{"formula": "N8 Ta1 Ti15", "sg": "Imm2", "xc": "hybrid DFT (HSE06)", "D(E) averaged from about 0.4 eV below to about 0.4 eV above EF [states/eV per atom]": 0.350}
{"formula": "Ag2 Pd5 Zr1", "sg": "I4/mmm", "case": "(100) facet, slab thickness = 10.1 Å", "xc": "DFT (PBEsol)", "D(E) averaged from about 0.2 eV below to about 0.2 eV above EF [states/eV per atom]": 0.322}
{"formula": "In3 La3 Pt2 Rh1", "sg": "P31m", "case": "neutral indium self-interstitial, supercell size: 27 atoms, reference: pure elements", "xc": "DFT (r2SCAN)", "remark": "doubtful: a label or description may not fit the structure that was computed", "E_form [eV]": 2.25}
{"formula": "B1 Mg3 N3", "sg": "P63/mmc", "case": "arsenic-for-nitrogen substitution (5-fold site), 1 of 24 replaced", "xc": "LAK", "theoretical largest energy gap near the Fermi level [eV]": 0.890, "theoretical ε(lowest unoccupied) − ε(highest occupied) [eV]": 0.890}